Ia-3d Y3Al5O12(110) on R-3m NaHF2(01-12) | r2SCAN+rVV10 with HSE06 band edges | valence band discontinuity ΔEv (positive if higher in Y3Al5O12): 4.01 eV | conduction band discontinuity ΔEc (positive if higher in Y3Al5O12): 0.84 eV
nickel oxide (100) (Fm-3m)/zinc aluminum telluride (100) (I-4) | r2SCAN+rVV10 with HSE06 band edges | valence band discontinuity ΔEv (positive if higher in NiO): 0.31 eV | conduction band discontinuity ΔEc (positive if higher in NiO): 2.74 eV
yttrium orthoferrite (001) (Pnma)/aluminum phosphide (110) (F-43m) | r2SCAN+rVV10 with HSE06 band edges | valence band discontinuity ΔEv (positive if higher in YFeO3): -1.90 eV | conduction band discontinuity ΔEc (positive if higher in YFeO3): -0.53 eV
Cs2PtC2(11-20) (P-3m1)/GeAsSe(001) (Pnna) | r2SCAN+rVV10 with HSE06 band edges | valence band discontinuity ΔEv (positive if higher in Cs2PtC2): 1.28 eV | conduction band discontinuity ΔEc (positive if higher in Cs2PtC2): 0.51 eV
AlInAs2(112) (P-4m2) [zincblende (110)]/AlInP2(100) (P-4m2) [zincblende (110)], lattice match 3 | r2SCAN+rVV10 with HSE06 band edges (remark: not checked against measurements) | valence band discontinuity ΔEv (positive if higher in AlInAs2): 0.55 eV | conduction band discontinuity ΔEc (positive if higher in AlInAs2): -0.23 eV
6H silicon carbide (0001)B/hafnium oxide (101) (P4_2/nmc) | r2SCAN+rVV10 with HSE06 band edges | valence band discontinuity ΔEv (positive if higher in SiC): 1.78 eV | conduction band discontinuity ΔEc (positive if higher in SiC): -1.61 eV
Pm-3m RbAu(110) on R3m InSe(0001) | r2SCAN+rVV10 with HSE06 band edges | valence band discontinuity ΔEv (positive if higher in RbAu): 1.99 eV | conduction band discontinuity ΔEc (positive if higher in RbAu): 1.05 eV
InGaAs2(100) (P-4m2) [zincblende (110)]/AlGaAs2(112) (P-4m2) [zincblende (110)], lattice match 4 | r2SCAN+rVV10 with HSE06 band edges (remark: not checked against measurements) | valence band discontinuity ΔEv (positive if higher in InGaAs2): 0.42 eV | conduction band discontinuity ΔEc (positive if higher in InGaAs2): -0.77 eV